Simulation summary

## PdₓIr₁₋ₓF₄ (x = 0.25) (space group Fdd2), random substitutional alloy
r2SCAN meta-GGA results
mean absolute spin magnetic moment within Ir atomic spheres: 0.49 Bohr magnetons
mean absolute spin magnetic moment within Pd atomic spheres: 0.20 Bohr magnetons
mean absolute spin magnetic moment within F atomic spheres: 0.06 Bohr magnetons

## Ga₃InN₄ (space group Cm), Ga–In antisite pair, charge: 0
r2SCAN meta-GGA results
antisite pair formation energy (nearby sites): -0.51 eV

## (001) Zr₂CN surface (space group P4/mmm), ZrN-terminated, with ZrC beneath and, on the other side, ZrC-terminated, with ZrN beneath
r2SCAN meta-GGA results
average surface formation energy: 1.65 J/m^2
tensile surface stress averaged over both faces and all in-plane directions: 3.0 N/m

## (101̄1) Ru₃Zr₂Sb₂ surface (space group R3m), terminated by half a layer of Sb, with Zr beneath, from the bulk band edges
HSE06 hybrid DFT results
electron affinity (EA): 2.5 eV

## (101̄0) HgTe surface (space group P3₂21), Te-terminated, with Hg beneath
r2SCAN+rVV10 results
outward relaxation of surface Te atoms relative to the slab center: 0.09 Å

## Bi2TiO5 (space group Pnma), (100) surface, ending in O over O and Bi, from the bulk band edges
r2SCAN meta-GGA results
electron affinity (EA): 3.3 eV

## epsilon1-Cu3Ge (space group Pmmn), dilute Ca solute
r2SCAN meta-GGA results
remark: it replaces Cu
E_sol at the solubility limit: 2.68 eV
volume change: 18.2 Å³ per solute atom

## wurtzite AlN, zinc interstitial migration, q = 0
RPA+ on HSE06's orbitals results
remark: this method missed its lab check
migration energy within the (0 0 1) plane: 0.47 eV

## (010) Rb₂TeSe₂ surface (space group Cmc2₁), Rb-terminated, with Rb and 2 Se beneath, from the bulk band edges
r2SCAN+rVV10 results
electron affinity (EA): 2.2 eV

## NbInBa₂O₆ (space group Fm3̄m), La(Ba)
r2SCAN with HSE06 band edges results
remark: further charges may be stable
emission FWHM at 300 K for hole capture in charge state 0: 0.64 eV

## half-Heusler TbNiSb (space group F-43m), (111) surface, ending in Sb over Ni, from the bulk band edges
r2SCAN meta-GGA results
remark: 4f levels left out
ionization potential: 5.1 eV

## (001) ThCr2Si2-type Ni₂PrAs₂ surface, As-terminated, with 2 Ni beneath
r2SCAN meta-GGA results
work function φ: 4.9 eV

## Sc2(CN2)3 (space group R-3c), Al on Sc's site
DD-RSH-CAM results
charge-state transition level (+/0) referenced to the VBM: 0.88 eV
donor ionization energy (+/0): 5.10 eV

## (100) Ni₄Sr₃Ge₄ surface (space group Immm), Ni4Sr3Ge4-terminated, with Ni4Sr3Ge4 beneath
r2SCAN meta-GGA results
E_surf: 1.1 J/m^2

## (001) Ta₁₂Li₃O₃₁ surface (space group Pm), O-terminated, with LiTaO₂, TaO, O and O beneath and, on the other side, O-terminated, with O and Ta₂O₂ beneath
r2SCAN meta-GGA results
average surface formation energy: 1.00 J/m^2
tensile surface stress averaged over both faces and all in-plane directions: 2.6 N/m

## Sr₄Se₃S (space group P4/mmm), Ho(Sr), site 1a: 0 0 0
HSE06 hybrid DFT results
remark: further charges may be stable; 4f levels left out
charge-state transition level (+/0) referenced to the VBM: 3.05 eV
donor ionization energy (+/0): 0.05 eV

## ZnCu₂SiTe₃S (space group Cm), Te(S), defect formation energy minimized over growth conditions
r2SCAN with HSE06 band edges results
ΔE_f(q = 0) with the Fermi energy at the VBM: -0.09 eV

## Ca₅Ge₂N₆ (space group C2/m), neutral Va(N), Wyckoff position 4i (0.35, 0, 0.08), N-rich limit
r2SCAN meta-GGA results
formation enthalpy: 1.3 eV

## PbFCl-type NdSF, O(F)
r2SCAN with HSE06 band edges results
remark: 4f levels left out
charge-state transition level (+/0) referenced to the VBM: 0.37 eV
donor ionization energy (+/0): 1.78 eV
acceptor ionization energy (0/-): 0.38 eV
charge-state transition level (0/-) under the CBM: 1.78 eV

## (100) La₆N₃SeS₂ surface (space group C2/m), La-terminated, with NS beneath
r2SCAN meta-GGA results
work function φ: 1.9 eV

## (101) GaPdY surface (space group Pnma), YPd-terminated, with Y beneath
r2SCAN meta-GGA results
isotropic surface stress f (tensile positive): 1.2 N/m

## Ga₂S₃ (space group Imm2), Va(S), site 2a: 0 0 0.24
r2SCAN with HSE06 band edges results
unpaired-electron count n_unp at a net charge of +2: 0.00
unpaired-electron count n_unp at a net charge of 0: 0.00
unpaired-electron count n_unp at a net charge of -1: 1
unpaired-electron count n_unp at a net charge of -2: 0.00

## Pd₂CoSe₆ (space group C2/m)
r2SCAN+rVV10 results
exfoliation energy normalised by in-plane area: 27.7 meV Å⁻²
energy per atom required to isolate a layer from the bulk: 106 meV atom⁻¹
exfoliation energy from a more stable stacking: 38.7 meV Å⁻²
monolayer density of states at the Fermi level: 0.37 per eV per atom
Φ_monolayer: 5.69 eV

## (311) Ir₂Sr surface (space group Fd3̄m), terminated by half a layer of Ir, with Sr beneath
r2SCAN meta-GGA results
outward relaxation of surface Ir atoms relative to the slab center: -0.45 Å